Simulation summary

* C₃H₅N₉ (P1̄): r2SCAN+rVV10 RMS atomic displacement (N, a axis, 298 K) 0.154 Å, root mean square displacement (RMSD) of N along the crystallographic b axis at 298 K 0.152 Å, rms displacement of N along c at 298 K 0.176 Å